With PBEsol ΔSCF on r²SCAN+rVV10 geometries, we obtain for a C atom (bonded to 2 H, C and Ga; one of 3 alike) of intact adsorbed GaEt3 on bare MgO(100) surface (θ = 0.71 nm⁻²) (remark: not checked against measurements) a core-level binding-energy shift of C 1s with respect to C bonded to 2 H, C and Ga in GaEt3 vapor of -1.50 eV.
Calculations on Al3Sc [Pm-3m] (L12 structure, in biaxial tension in (100), equal strains in the plane, free along its normal) with DFT-PBEsol (remark: not checked against measurements; in r2SCAN an instability sets in before the peak) yield an ideal biaxial strength (first maximum of the true stress) of 11.4 GPa and a nominal equibiaxial strain at the stress maximum of 9.6 %.
With BEEF-vdW on rev-vdW-DF2 geometries, we obtain for an ordered monolayer of the carboxylic acid C7H6O2 (R-COOH → RCOO* + H*, R = phenyl, H* on a surface anion) on uncoated beta-Ga2O3(010) (remark: this kind of calculation missed its lab check) a surface density that minimises the energy per adsorbed molecule (1.46, 2.91 and 4.37 compared) of 1.46 molecules/nm².
Calculations on S on C's site next to a vacancy of C in 4H-SiC [P63mc] (in its lowest form at each charge) with DFT-HSE06 (remark: not checked against measurements) yield a change in defect formation energy at -1.5% volumetric strain under hydrostatic deformation, charge state +1, Fermi level at the VBM of 156 meV, a change in defect formation energy at +1.5% volumetric strain under hydrostatic deformation, charge state +1, Fermi level at the VBM of -161 meV, a formation enthalpy change of the defect in charge state +1 with -2% equibiaxial strain in the (001) plane, Fermi energy at the valence-band edge of 64 meV, a strain-induced shift in formation energy for the lowest-energy defect orientation, uniaxial stress along [100], -1% strain, q = +1, EF = E_VBM of 8 meV and a strain-induced shift in formation energy for the lowest-energy defect orientation, uniaxial stress along [100], +1% strain, q = +1, EF = E_VBM of -99 meV.
With r²SCAN+rVV10//rev-vdW-DF2, we obtain for Ti(N(CH3)2)3Cp adsorbed on Si-terminated C54-TiSi2(111) precovered with 7.7 CH3 per nm² (slab cell with a surface area of 1.82 nm²) (remark: the same calculation in rev-vdW-DF2 missed its lab check on clean surfaces; it binds differently on the clean surface) an E_ads − E_ads(clean surface), positive if weaker of 0.63 eV.
Calculations on gaseous TeH(NHtBu) (name: (tert-butylamido)hydridotellurium) with binary-encounter-Bethe (BEB) theory on Hartree-Fock orbitals with an ωB97M-V threshold (remark: not checked against measurements) yield a total cross section for ionization by electron impact at 70 eV of 18.0 Å², a total cross section for ionization by electron impact at 100 eV of 17.3 Å², a total cross section for ionization by electron impact at 200 eV of 13.4 Å², a total cross section for ionization by electron impact at 500 eV of 7.71 Å² and a total cross section for ionization by electron impact at 1000 eV of 4.64 Å².
Calculations on Al on the Si site paired with C on the Si site in β-N4Si3 (spin state with total moment 1 μB for defect charge 0 and 0 μB for defect charge -1, metastable form of the defect at charge 0) with DD-r²SCAN (remark: such values missed their lab check) yield a PL FWHM (0 K, electron capture, initial charge 0) of 0.69 eV.
Calculations on an O atom (bonded to 3 Ga; 3.09 Å from the defect) at an O vacancy (charge 0; the missing O was bonded to 2 In and 2 Ga; nearest metals Ga at 1.6 Å, Ga at 1.7 Å, In at 2.6 Å, In at 2.8 Å and Ga at 3.4 Å) in amorphous In-Ga-O with In:Ga = 2:1 with DFT-r2SCAN (remark: not checked against measurements; a learned potential made the glass; includes a lasting rearrangement of the glass; with the core hole its sign may differ) yield an O 1s binding energy shift in the initial-state approximation, relative to the O mean in the pristine film of 0.62 eV and a change in the atom's initial-state O 1s binding energy on introducing the defect of -0.27 eV.